Relaxed structures from a DFT study of As on Al's site at the As core of the perfect 60° dislocation in AlAs (F-43m)

They can include metastable forms and reference structures, such as a clean host or a free molecule. Learned potentials proposed many of the starting structures, and made any amorphous part.

The defect in the dipole's cell (Al287As289, charge +2), relaxed in r2SCAN:
576
Lattice="18.933 -19.7561 -0.9002 22.6942 19.7561 0.4501 0 0 16.0645" pbc="T T T"
As 24.822 -0.432 -0.25
As 23.027 -3.702 0
Al 18.36 -2.873 -0.011
Al 25.337 -2.864 0.002
Al 23.194 -6.166 0.131
As 16.122 -3.758 0.077
As 20.655 -16.872 0.203
Al 23.016 -16.02 0.206
As 23.195 -13.557 0.229
Al 25.554 -12.767 0.245
As 25.618 -10.277 0.22
Al 20.937 -9.449 0.216
As 20.884 -6.986 0.154
As 27.973 -6.92 0.19
Al 16.283 -6.212 0.215
Al 30.311 -5.992 0.249
As 30.358 -3.427 0.158
Al 16.129 -16.063 0.265
As 16.289 -13.61 0.32
Al 18.587 -12.75 0.26
As 18.634 -10.29 0.26
Al 27.96 -9.438 0.262
As 14.046 -7.142 0.336
Al 14.086 -9.559 0.357
Al 11.694 -3.352 0.355
As 11.277 -0.95 0.409
As 11.78 -10.316 0.504
Al 32.9 -2.764 0.451
Al 9.445 -6.413 0.616
As 40.483 -0.441 0.602
Al 35.968 0.43 0.644
As 7.129 -7.079 0.722
As 9.429 -4.022 0.743
As 33.577 -0.367 0.706
Al 5.138 -2.845 0.841
As 36.517 2.85 0.781
Al 32.183 3.939 0.949
Al 34.484 7.027 0.895
As 5.695 -0.417 1.037
Al 1.219 0.448 1.041
Al 8.077 0.378 1.035
As 32.165 6.339 1.002
As 29.921 3.11 1.066
Al 29.837 10.263 1.099
As 8.826 2.772 1.169
Al 27.578 7.074 1.174
As 27.536 9.497 1.197
Al 11.326 3.501 1.311
As 11.325 6.027 1.268
As 25.324 6.186 1.3
Al 13.666 6.945 1.323
As 13.673 9.459 1.258
As 20.683 9.451 1.333
Al 16.023 10.28 1.32
Al 22.991 10.29 1.297
As 23.046 12.749 1.324
As 16.09 12.765 1.317
Al 25.349 13.605 1.274
Al 25.459 3.741 1.363
As 18.414 6.161 1.384
Al 20.726 6.99 1.366
Al 18.451 13.568 1.352
As 18.658 16.033 1.409
As 25.522 16.063 1.35
Al 21.033 16.881 1.41
As 16.262 2.849 1.474
As 23.216 2.86 1.471
Al 18.576 3.701 1.481
As 14.508 -0.515 1.718
As 21.364 -0.435 1.747
As 28.263 -0.369 1.739
Al 16.749 0.414 1.704
Al 23.629 0.425 1.721
As 19.53 -3.71 2.022
Al 21.811 -2.873 1.983
Al 30.253 0.916 2.006
As 26.624 -3.653 2.052
Al 14.992 -2.946 2.08
Al 28.968 -2.764 2.1
Al 19.541 -16.034 2.22
Al 22.045 -12.732 2.24
As 22.105 -10.266 2.225
Al 24.434 -9.45 2.22
As 17.431 -7.015 2.228
As 24.404 -6.973 2.153
Al 19.712 -6.168 2.156
Al 26.731 -6.133 2.177
As 17.216 -16.909 2.258
As 19.721 -13.574 2.26
Al 15.193 -12.763 2.343
As 29.122 -10.311 2.292
Al 17.493 -9.469 2.274
As 31.484 -6.884 2.285
As 12.882 -4.056 2.312
As 15.213 -10.326 2.371
Al 12.918 -6.451 2.382
Al 33.868 -6.135 2.42
Al 10.626 -9.559 2.536
As 34.036 -3.655 2.466
Al 36.473 -2.869 2.522
As 10.608 -7.152 2.594
As 37.03 -0.444 2.64
Al 39.404 0.416 2.621
Al 6.036 -6.232 2.745
As 6.085 -3.79 2.836
Al 8.379 -3.119 2.761
Al 32.655 0.692 2.753
Al 35.512 3.778 2.807
As 33.221 3.06 2.931
As 35.589 6.205 2.886
As 11.187 -0.925 2.96
As 2.306 -0.407 3.044
Al 31.027 7.097 3.032
As 8.805 -0.692 3.092
Al 4.674 0.467 3.071
As 5.232 2.892 3.109
Al 28.774 3.902 3.103
As 30.991 9.506 3.089
Al 7.652 3.668 3.153
As 7.777 6.147 3.171
As 28.736 6.31 3.165
Al 10.148 6.927 3.25
Al 12.51 10.343 3.247
Al 26.408 10.309 3.221
Al 24.176 7.01 3.314
As 17.196 9.454 3.335
As 24.124 9.46 3.299
Al 19.529 10.275 3.343
As 26.431 12.749 3.27
Al 21.926 13.58 3.344
As 12.653 2.791 3.378
As 26.606 2.904 3.374
Al 15.018 3.673 3.447
As 14.887 6.147 3.353
As 21.891 6.164 3.378
Al 17.225 6.981 3.381
As 19.596 12.741 3.357
As 22.136 16.04 3.408
Al 24.47 16.918 3.382
As 19.774 2.866 3.51
Al 22.056 3.71 3.468
Al 13.217 0.396 3.587
Al 20.184 0.425 3.729
Al 27.049 0.494 3.703
As 17.915 -0.435 3.751
As 24.824 -0.432 3.768
As 23.029 -3.703 4.019
Al 18.362 -2.871 4.016
Al 25.339 -2.864 4.02
Al 23.197 -6.167 4.148
As 16.12 -3.749 4.115
As 20.657 -16.87 4.22
Al 23.021 -16.023 4.22
As 23.196 -13.557 4.247
As 25.617 -10.265 4.242
Al 20.939 -9.448 4.23
As 20.886 -6.986 4.171
As 27.974 -6.913 4.209
Al 16.281 -6.204 4.239
As 30.359 -3.424 4.175
Al 11.616 -3.17 4.166
Al 16.127 -16.062 4.276
As 16.29 -13.609 4.338
Al 25.55 -12.751 4.27
Al 18.588 -12.749 4.274
As 18.636 -10.29 4.277
Al 27.961 -9.43 4.283
Al 30.312 -5.988 4.266
Al 14.083 -9.537 4.404
As 14.039 -7.114 4.413
As 11.782 -10.313 4.524
Al 32.9 -2.763 4.467
Al 9.463 -6.369 4.618
As 40.484 -0.441 4.62
As 7.144 -7.049 4.73
As 9.425 -3.957 4.729
As 33.577 -0.365 4.721
Al 35.967 0.431 4.656
As 36.515 2.851 4.796
Al 5.163 -2.841 4.885
Al 34.486 7.03 4.915
Al 32.184 3.941 4.967
As 32.167 6.341 5.019
As 5.774 -0.414 5.073
Al 1.22 0.45 5.057
As 29.922 3.112 5.084
Al 29.846 10.286 5.116
Al 8.183 0.429 5.154
As 8.855 2.815 5.17
Al 27.583 7.082 5.191
As 27.545 9.508 5.212
As 11.329 6.051 5.284
As 25.329 6.191 5.317
Al 13.672 6.957 5.342
As 13.676 9.469 5.275
Al 16.026 10.286 5.336
Al 22.992 10.292 5.315
As 16.092 12.769 5.334
As 23.049 12.751 5.343
Al 25.352 13.609 5.296
Al 11.358 3.533 5.351
Al 25.462 3.745 5.38
As 18.414 6.161 5.401
Al 20.727 6.991 5.383
As 20.684 9.452 5.351
Al 18.453 13.57 5.369
As 18.66 16.034 5.426
As 25.539 16.068 5.376
Al 21.035 16.882 5.426
As 16.256 2.86 5.486
As 23.219 2.863 5.488
Al 18.574 3.699 5.496
As 14.375 -0.496 5.64
Al 16.655 0.414 5.683
Al 23.634 0.428 5.741
As 21.371 -0.434 5.769
As 28.263 -0.367 5.758
As 19.531 -3.71 6.043
Al 21.812 -2.874 6.002
Al 30.253 0.918 6.024
As 26.625 -3.651 6.071
Al 14.913 -2.916 6.071
Al 28.969 -2.762 6.118
Al 19.53 -16.03 6.228
As 22.105 -10.259 6.24
Al 24.434 -9.443 6.24
As 17.433 -7.014 6.247
As 24.404 -6.968 6.172
Al 19.714 -6.168 6.174
Al 26.733 -6.131 6.197
As 17.209 -16.91 6.27
As 19.72 -13.572 6.275
Al 22.042 -12.724 6.25
As 29.123 -10.309 6.31
Al 17.496 -9.467 6.291
As 31.484 -6.883 6.302
As 12.701 -3.807 6.281
Al 15.194 -12.764 6.362
As 15.217 -10.328 6.396
Al 12.853 -6.253 6.382
Al 33.868 -6.134 6.437
Al 10.63 -9.532 6.546
As 34.034 -3.655 6.482
Al 36.47 -2.869 6.537
As 10.599 -7.119 6.604
Al 39.392 0.417 6.629
As 37.023 -0.445 6.653
Al 6.054 -6.213 6.765
Al 8.451 -3.082 6.807
Al 32.656 0.693 6.769
Al 35.514 3.779 6.824
As 6.145 -3.77 6.867
As 33.223 3.062 6.948
As 35.589 6.207 6.904
Al 31.031 7.107 7.047
As 9.06 -0.714 7.106
As 2.312 -0.407 7.054
Al 4.688 0.457 7.089
As 5.23 2.889 7.127
Al 28.775 3.906 7.12
As 30.998 9.519 7.102
Al 7.654 3.667 7.175
As 7.779 6.147 7.186
As 28.74 6.316 7.181
Al 26.414 10.316 7.236
Al 10.151 6.93 7.273
Al 24.177 7.012 7.33
As 24.129 9.463 7.315
Al 12.51 10.344 7.265
As 26.447 12.758 7.286
As 12.667 2.762 7.375
As 26.607 2.907 7.391
As 14.888 6.147 7.369
As 21.892 6.164 7.394
Al 17.224 6.981 7.398
As 17.197 9.454 7.351
Al 19.529 10.275 7.36
As 19.596 12.741 7.374
Al 21.926 13.58 7.361
As 22.136 16.039 7.424
Al 24.47 16.918 7.399
As 19.77 2.865 7.524
Al 15.004 3.67 7.459
Al 22.053 3.708 7.483
Al 13.171 0.319 7.594
As 17.87 -0.431 7.733
Al 20.152 0.419 7.728
Al 27.05 0.497 7.722
As 24.824 -0.43 7.788
As 23.028 -3.7 8.038
Al 18.326 -2.867 8.015
Al 25.338 -2.862 8.038
As 16.076 -3.739 8.099
As 20.638 -16.872 8.227
Al 22.987 -16.004 8.214
Al 20.94 -9.448 8.248
As 20.887 -6.985 8.189
As 27.975 -6.917 8.228
Al 16.264 -6.19 8.244
Al 23.196 -6.164 8.167
As 30.359 -3.425 8.192
Al 16.13 -16.065 8.293
As 23.193 -13.544 8.256
Al 25.552 -12.753 8.285
Al 18.59 -12.749 8.29
As 18.638 -10.289 8.294
As 25.618 -10.267 8.258
Al 27.962 -9.434 8.303
Al 30.312 -5.99 8.284
As 16.293 -13.613 8.353
Al 14.065 -9.491 8.394
As 14.002 -7.054 8.378
Al 11.637 -3.052 8.377
As 11.148 -0.67 8.404
As 11.776 -10.295 8.537
Al 32.899 -2.763 8.483
Al 9.458 -6.381 8.646
As 40.467 -0.443 8.627
As 7.142 -7.062 8.749
As 33.576 -0.366 8.738
Al 35.967 0.43 8.673
As 9.456 -3.988 8.768
As 36.517 2.849 8.812
Al 5.162 -2.835 8.899
Al 34.485 7.044 8.929
Al 32.186 3.946 8.982
As 32.168 6.348 9.034
As 5.755 -0.418 9.11
Al 1.196 0.449 9.051
Al 8.18 0.386 9.103
As 29.924 3.115 9.1
Al 29.844 10.278 9.132
As 8.847 2.788 9.177
Al 27.581 7.08 9.207
As 27.543 9.504 9.228
Al 11.352 3.498 9.338
As 11.33 6.029 9.296
As 25.327 6.188 9.333
As 13.674 9.463 9.291
Al 22.992 10.291 9.331
As 16.09 12.766 9.35
Al 25.356 13.605 9.311
Al 25.458 3.743 9.397
As 18.414 6.161 9.417
Al 13.667 6.949 9.357
Al 20.726 6.99 9.399
As 20.685 9.451 9.367
Al 16.024 10.282 9.352
As 23.051 12.75 9.359
Al 18.45 13.568 9.384
As 18.655 16.032 9.441
As 25.543 16.063 9.39
Al 21.029 16.879 9.439
As 16.257 2.854 9.496
As 23.215 2.861 9.504
Al 18.569 3.698 9.511
As 14.432 -0.512 9.665
Al 16.68 0.408 9.714
As 21.347 -0.433 9.777
As 28.266 -0.366 9.773
Al 23.617 0.425 9.752
As 19.511 -3.706 10.044
Al 21.796 -2.871 10.011
Al 30.255 0.921 10.043
As 26.625 -3.651 10.087
Al 14.929 -2.921 10.103
Al 28.97 -2.762 10.134
Al 19.533 -16.032 10.247
As 24.405 -6.97 10.188
Al 19.704 -6.164 10.184
Al 26.732 -6.131 10.213
As 17.213 -16.914 10.288
As 19.722 -13.574 10.291
Al 22.043 -12.727 10.268
As 22.106 -10.263 10.258
As 29.123 -10.327 10.328
Al 17.49 -9.462 10.302
Al 24.435 -9.446 10.257
As 17.421 -7.008 10.251
As 31.482 -6.89 10.319
Al 15.191 -12.754 10.365
As 15.208 -10.314 10.382
Al 12.867 -6.297 10.415
As 12.753 -3.878 10.37
Al 33.865 -6.138 10.453
As 34.032 -3.658 10.498
Al 10.626 -9.531 10.57
As 10.597 -7.121 10.636
Al 36.468 -2.871 10.553
Al 39.394 0.415 10.647
As 37.023 -0.447 10.67
Al 6.059 -6.221 10.781
Al 8.472 -3.116 10.838
Al 32.658 0.694 10.785
Al 35.516 3.781 10.838
As 6.156 -3.778 10.871
As 35.589 6.209 10.914
As 33.225 3.063 10.962
As 9.229 -0.738 11.077
As 2.249 -0.415 11.06
Al 4.59 0.485 11.065
As 5.163 2.922 11.127
Al 28.774 3.906 11.136
Al 31.03 7.106 11.064
As 30.995 9.517 11.122
Al 7.605 3.637 11.161
As 7.776 6.131 11.198
As 28.738 6.315 11.198
Al 10.15 6.904 11.283
Al 24.175 7.011 11.346
As 24.129 9.462 11.331
Al 12.507 10.335 11.282
Al 26.415 10.314 11.252
As 26.448 12.756 11.302
As 12.676 2.73 11.368
As 26.606 2.907 11.406
As 14.885 6.134 11.383
As 21.891 6.162 11.411
Al 17.22 6.974 11.414
As 17.193 9.448 11.367
Al 19.526 10.271 11.375
As 19.593 12.737 11.389
Al 21.922 13.574 11.375
As 22.126 16.034 11.439
Al 24.459 16.904 11.407
As 19.766 2.863 11.541
Al 15.005 3.655 11.467
Al 22.05 3.707 11.501
Al 13.17 0.286 11.587
Al 27.046 0.495 11.734
As 17.873 -0.435 11.771
As 24.82 -0.43 11.797
Al 20.151 0.419 11.755
As 23.023 -3.701 12.045
Al 18.338 -2.87 12.037
Al 25.334 -2.863 12.05
As 16.095 -3.744 12.129
Al 22.987 -16.001 12.245
As 20.883 -6.985 12.198
As 27.974 -6.92 12.242
Al 23.192 -6.165 12.179
As 30.358 -3.427 12.208
As 7.627 0.724 12.193
As 20.638 -16.871 12.253
Al 16.13 -16.064 12.307
As 23.191 -13.544 12.281
Al 25.552 -12.763 12.296
Al 18.589 -12.75 12.305
As 18.635 -10.29 12.303
As 25.618 -10.274 12.275
Al 20.937 -9.448 12.261
Al 27.961 -9.439 12.315
Al 16.272 -6.196 12.263
Al 30.311 -5.992 12.299
As 16.291 -13.611 12.358
Al 14.077 -9.528 12.408
As 14.027 -7.104 12.392
Al 11.646 -3.073 12.404
Al 32.9 -2.764 12.5
As 11.191 -0.686 12.506
As 11.78 -10.31 12.551
Al 9.456 -6.357 12.673
As 40.463 -0.443 12.65
Al 35.969 0.43 12.69
As 7.145 -7.056 12.771
As 9.45 -3.962 12.833
As 33.578 -0.366 12.754
As 36.518 2.85 12.827
Al 5.157 -2.926 12.916
Al 34.485 7.032 12.943
Al 32.185 3.941 12.997
As 32.167 6.341 13.049
As 5.594 -0.465 13.101
Al 1.189 0.453 13.08
As 29.923 3.11 13.114
As 8.835 2.764 13.189
Al 27.581 7.082 13.224
As 27.544 9.507 13.246
Al 29.844 10.283 13.15
As 11.319 5.982 13.314
As 25.328 6.19 13.349
As 13.668 9.447 13.307
Al 22.988 10.284 13.347
Al 25.348 13.59 13.327
Al 11.403 3.429 13.356
Al 25.459 3.745 13.412
As 18.408 6.152 13.433
Al 13.661 6.928 13.37
Al 20.721 6.985 13.415
As 20.68 9.446 13.382
Al 16.019 10.274 13.368
As 23.043 12.742 13.375
As 16.086 12.76 13.366
Al 18.447 13.564 13.4
As 25.524 16.046 13.403
As 16.245 2.84 13.517
As 23.217 2.862 13.519
Al 18.562 3.689 13.529
As 18.651 16.029 13.456
Al 21.024 16.878 13.455
As 14.385 -0.526 13.741
Al 16.655 0.393 13.746
As 21.363 -0.435 13.791
As 28.262 -0.368 13.787
Al 23.627 0.427 13.767
Al 21.808 -2.873 14.028
As 19.527 -3.711 14.062
As 26.622 -3.653 14.1
Al 14.947 -2.929 14.134
Al 28.967 -2.763 14.148
Al 30.253 0.916 14.055
As 24.401 -6.971 14.201
Al 19.711 -6.168 14.2
Al 26.73 -6.133 14.226
As 17.209 -16.908 14.307
Al 19.532 -16.032 14.271
As 19.718 -13.572 14.309
Al 22.04 -12.726 14.29
As 22.102 -10.261 14.274
As 29.122 -10.33 14.338
Al 17.495 -9.471 14.317
Al 24.432 -9.448 14.27
As 17.431 -7.017 14.267
As 31.482 -6.892 14.333
Al 15.196 -12.772 14.382
As 15.219 -10.339 14.398
Al 12.881 -6.365 14.418
As 12.791 -3.952 14.353
Al 33.865 -6.139 14.469
As 34.033 -3.657 14.515
Al 10.626 -9.553 14.581
As 10.598 -7.146 14.644
Al 36.47 -2.87 14.571
As 37.025 -0.445 14.689
Al 39.396 0.418 14.671
Al 6.071 -6.197 14.801
Al 32.656 0.691 14.801
As 6.2 -3.749 14.909
Al 8.498 -2.946 14.877
Al 35.515 3.776 14.855
As 35.59 6.203 14.931
As 33.223 3.06 14.978
As 2.28 -0.41 15.072
Al 4.627 0.495 15.133
As 5.211 2.9 15.144
Al 31.028 7.097 15.078
As 30.993 9.506 15.136
As 9.232 -0.581 15.21
Al 7.638 3.621 15.219
Al 28.773 3.901 15.15
As 7.78 6.111 15.205
As 28.736 6.31 15.213
Al 10.151 6.901 15.294
As 24.132 9.466 15.347
Al 12.507 10.333 15.295
Al 26.418 10.323 15.269
As 26.459 12.768 15.319
As 12.661 2.713 15.445
As 26.605 2.904 15.421
As 14.879 6.126 15.402
As 21.893 6.165 15.426
Al 17.217 6.97 15.429
Al 24.178 7.014 15.362
As 17.191 9.445 15.383
Al 19.524 10.269 15.391
As 19.591 12.736 15.404
Al 21.92 13.575 15.391
Al 24.456 16.909 15.423
Al 15.006 3.647 15.496
Al 22.053 3.71 15.516
As 22.124 16.036 15.452
As 19.77 2.864 15.557
As 17.9 -0.439 15.777
Al 13.269 0.312 15.755
Al 20.172 0.421 15.765
Al 27.048 0.494 15.75
